DFT-HSE06 predicts that Ga2NiBa [#63] (shear strain of +3.38% between the [001] and [010] directions) has a density of states within about 0.2 eV of the Fermi level of 0.429 states/eV per atom, an energy relative to the unstrained cell of 1.705 meV/atom and a shear stress of 0.736 GPa.

DFT-PBEsol gives Co6RhRu3 [#156] (remark: doubtful) a density of states within about 0.2 eV of the Fermi level of 1.006 states/eV per atom, a spin polarisation near the Fermi level of -14.21 % and a largest spin moment on one atom of 1.680 μB.

DFT-r2SCAN predicts that Ga4AlN2As3 [R3m] (at 15 GPa) has a density of states within about 0.2 eV of the Fermi level of 0.062 states/eV per atom.

DFT-r2SCAN predicts that ScBaGeF [#129] (in the unit cell of BaAlGeF) has a density of states within about 0.2 eV of the Fermi level of 0.334 states/eV per atom.

BLYP gives Ni (nickel) [#225] a density of states within about 0.2 eV of the Fermi level of 1.679 states/eV per atom, a mean Fermi velocity of 2.779 10⁵ m/s, a spin polarisation near the Fermi level of -80.43 % and a largest spin moment on one atom of 0.620 μB. In experiments on it, the ordered moment is 0.6 μB (fcc, for Ni, 0 K, neutron diffraction).

optB88-vdW gives Mg2Ge (magnesium germanide) [#189] a density of states within about 0.2 eV of the Fermi level of 0.227 states/eV per atom.

DFT-r2SCAN predicts that GaFe4Sc [#216] (ferromagnetic alignment) has a density of states within about 0.2 eV of the Fermi level of 0.896 states/eV per atom, a spin polarisation near the Fermi level of -42.56 % and a largest spin moment on one atom of 2.538 μB.

DFT-PBEsol predicts that AlAg8 [#139] (in the unit cell of Ag8Pb) (remark: doubtful) has a density of states within about 0.2 eV of the Fermi level of 0.323 states/eV per atom.

WC gives Bi2InCu2 [#11] (remark: doubtful) a density of states within about 0.2 eV of the Fermi level of 0.360 states/eV per atom.

DFT (LDA) predicts that Ni2Co3 [#164] (remark: doubtful) has a density of states within about 0.2 eV of the Fermi level of 1.634 states/eV per atom, a spin polarisation near the Fermi level of -39.41 % and a largest spin moment on one atom of 1.589 μB.

DFT-PBEsol predicts that Al4AgCoRu3 [#42] (+1.2% equibiaxial strain in (001)) (remark: doubtful: the average over energy may be far from the value at the Fermi level itself, and can even change the other way) has a density of states within about 0.2 eV of the Fermi level of 0.778 states/eV per atom.

HSE12 predicts that AlB2 (aluminum diboride) [#191] (uniaxially strained by -2% along [1-100]) has a density of states within about 0.2 eV of the Fermi level of 0.102 states/eV per atom, an energy relative to the unstrained cell of 6.187 meV/atom and a uniaxial stress, positive in tension of -11.43 GPa.

SCAN+rVV10 predicts that Ru3Si [#225] has a density of states within about 0.2 eV of the Fermi level of 0.970 states/eV per atom, a mean Fermi velocity of 2.867 10⁵ m/s, a spin polarisation near the Fermi level of 26.20 % and a largest spin moment on one atom of 1.524 μB.

SCAN+rVV10 gives Sr4N4ClF [C2] (on the lattice of Ba4N4ClF) a density of states within about 0.2 eV of the Fermi level of 0.450 states/eV per atom.

DFT (LDA) gives TaAg [Pm-3m] (on the lattice of TaRu) a density of states within about 0.2 eV of the Fermi level of 0.690 states/eV per atom and a mean Fermi velocity of 3.832 10⁵ m/s.

DFT-PBEsol gives Ca2N2Cl [#15] a density of states within about 0.2 eV of the Fermi level of 0.383 states/eV per atom.

DFT-r2SCAN gives Cu2CdSnSe4 (copper cadmium tin selenide) [#25] (shear strain of +1.5% between the [001] and [010] directions) a density of states within about 0.2 eV of the Fermi level of 0.066 states/eV per atom, an energy relative to the unstrained cell of 0.498 meV/atom and a shear stress of 0.436 GPa.

r2SCAN-L predicts that Ta7Co [Pm-3] (+1.5% biaxial strain in the (001) plane) has a density of states within about 0.2 eV of the Fermi level of 0.979 states/eV per atom.

DFT-HSE06 gives In2IrBa [#63] (external pressure of 3 GPa) a density of states within about 0.2 eV of the Fermi level of 0.369 states/eV per atom.

DFT-PBEsol predicts that Sc2FeGa4Sn2 [I4/mmm] (-0.75% biaxial strain in the (001) plane) (remark: doubtful) has a density of states within about 0.2 eV of the Fermi level of 0.274 states/eV per atom.

DFT-HSE06 predicts that W2B (ditungsten boride) [#140] (shear strain of +1.8% between the [001] and [100] directions) has a density of states within about 0.2 eV of the Fermi level of 0.419 states/eV per atom, an energy relative to the unstrained cell of 1.760 meV/atom and a shear stress of 2.823 GPa.

DFT-r2SCAN gives Sc3NiZn2 [P-3m1] (at 12 GPa) a density of states within about 0.2 eV of the Fermi level of 0.598 states/eV per atom.

DFT-r2SCAN predicts that Ni3Pd3Co4 [#156] (uniaxially strained by +2% along [11-20]) has a density of states within about 0.2 eV of the Fermi level of 1.016 states/eV per atom, a spin polarisation near the Fermi level of -72.10 % and a largest spin moment on one atom of 2.068 μB.

DFT-PBEsol gives RhNiHf2 [#123] a density of states within about 0.2 eV of the Fermi level of 0.936 states/eV per atom.

HSE12s gives Mg4SrBa3 [#123] (+3% axial strain along [001] at fixed cross-section) a density of states within about 0.2 eV of the Fermi level of 0.772 states/eV per atom.

DFT-HSE06 predicts that Sn4InNi2Au [#164] (-0.5% equibiaxial strain in (11-20)) has a density of states within about 0.2 eV of the Fermi level of 0.352 states/eV per atom, an energy relative to the unstrained cell of 0.557 meV/atom and a mean in-plane stress, positive in tension of -0.864 GPa.

optB88-vdW gives NbZrS4 [#10] a density of states within about 0.2 eV of the Fermi level of 0.435 states/eV per atom.

PBEsol+SOC predicts that Al4NiY2Si2 [#139] has a density of states within about 0.2 eV of the Fermi level of 0.350 states/eV per atom.

DFT-r2SCAN predicts that Pd4NiSe [#12] has a density of states within about 0.2 eV of the Fermi level of 0.874 states/eV per atom.

DFT-r2SCAN predicts that Pd3YbB [#221] has a density of states within about 0.2 eV of the Fermi level of 3.154 states/eV per atom.

r2SCAN+D3(BJ) gives Bi2AsSe2 [#12] (in the unit cell of Sb2AsSe2) a density of states within about 0.2 eV of the Fermi level of 0.030 states/eV per atom.

DFT-PBEsol gives Pd2ZrMg [#65] (+3% equibiaxial strain in (100)) a density of states within about 0.2 eV of the Fermi level of 0.682 states/eV per atom, an energy relative to the unstrained cell of 13.13 meV/atom and a mean in-plane stress, positive in tension of 3.723 GPa.